In experiments on Al (Fm-3m), the bulk modulus is 75 GPa (pure, soft). According to DFT-LDA, Al (space group Fm-3m) has a bulk modulus of 84 GPa.
At the SevenNet-0 (machine-learned potential) level, Pd2PtNiSi4 (space group Pm) shows a bulk modulus of 145 GPa.
According to PET-OMAD-S (machine-learned potential), In3Ga2N5 (space group R3m) has a bulk modulus of 144 GPa.
According to r2SCAN+D3(BJ), SnBr4 (space group P-43m) has a bulk modulus of 6 GPa.
According to GGA-PBE, PbCaO2 (space group P-6m2) has a bulk modulus of 89 GPa.
At the PET-MAD-S 1.6+D3(BJ) (machine-learned potential) level, Cd3HgZn2Se6 (space group P3m1) shows a bulk modulus of 53 GPa.
At the rigid-ion Morse (force field) level, Al2ZrO5 (space group Cmcm) shows a bulk modulus of 200 GPa.
At the MACE-MPA-0 (machine-learned potential) level, ordered SrZr0.5Ti0.5O3 (space group P4/mmm) shows a bulk modulus of 161 GPa.
According to GGA-PBEsol, NaMg4LaP4 (space group P2/m) has a bulk modulus of 58 GPa.
At the DFT-LDA level, ordered CuS0.5Se0.5 (space group P4mm) shows a bulk modulus of 54 GPa.
At the PET-OMat-S (machine-learned potential) level, SiGe (space group P63/mmc) (remark: doubtful: it relaxed to a cell whose proportions differ from the given one's by over 8%) shows a bulk modulus of 59 GPa.
According to GGA-PBEsol, La3AlC (space group Pm-3m) has a bulk modulus of 60 GPa.
According to GGA-PBE, Sr2ZrMnO6 (space group P4/mmm) (remark: not the ground state) has a bulk modulus of 159 GPa.
At the MACE-MPA-0 (machine-learned potential) level, ZrTi3Si3Ge (space group Pm) shows a bulk modulus of 145 GPa.
At the r2SCAN+D3(BJ) level, 1T-TiSSe shows a bulk modulus of 41 GPa.
According to PET-OMAD-S (machine-learned potential), Sc2GaAl3N6 (space group P-1) has a bulk modulus of 221 GPa.
In experiments on HfO2 (PbCl2 type, Pnma), the bulk modulus is 340 GPa. At the SevenNet-0 (machine-learned potential) level, rutile HfO2 shows a bulk modulus of 195 GPa.
According to PET-OMAD-S (machine-learned potential), YVAl6 (space group Cmcm) (Amm2 site ordering, fraction of unlike pairs = 100%) has a bulk modulus of 90 GPa.
At the MEAM (force field) level, MnFeCo2 (space group I-4m2) (remark: not the ground state) shows a bulk modulus of 193 GPa.
At the SevenNet-0 (machine-learned potential) level, SiSn (space group Imm2) shows a bulk modulus of 54 GPa.
At the SevenNet-l3i5 (machine-learned potential) level, PbPtBr6 (space group R-3m) (remark: doubtful: it relaxed to a cell whose proportions differ from the given one's by over 8%) shows a bulk modulus of 15 GPa.
According to SevenNet-0 (machine-learned potential), WTiO4 (space group Cmmm) (remark: doubtful: it relaxed to a cell whose proportions differ from the given one's by over 8%) has a bulk modulus of 214 GPa.
According to MACE-MPA-0 (machine-learned potential), ordered Hf0.2Zr0.8S2 (space group R-3m) has a bulk modulus of 86 GPa.
At the MACE-MPA-0 (machine-learned potential) level, Li2NbBiS6 (space group R-3) (remark: doubtful: it relaxed to a cell whose proportions differ from the given one's by over 8%) shows a bulk modulus of 37 GPa.